With PBEsol, we obtain for ordered Cs₀.₅Rb₁.₅MgSn (Pm) a volume of 42.7 Å3/atom.
With PET-OMat-S (machine-learned potential), we obtain for Bi₂S₂Se (Immm) a formation energy of -0.32 eV per atom.